AlTaO4 (P2/c)
functional: GW (G0W0 from PBE)
calculated smallest direct gap: 5.703 eV